Ba2Li2STeF2 (P4mm) by PET-MAD-S 1.6 (machine-learned potential) => polycrystalline shear modulus in the Voigt-Reuss-Hill approximation 26.61 GPa, modulus of elasticity (Hill average) 65.82 GPa, elastic stiffness coefficient c11 91.21 GPa, elastic stiffness coefficient c12 11.95 GPa, elastic stiffness coefficient c13 28.72 GPa, elastic stiffness coefficient c33 57.19 GPa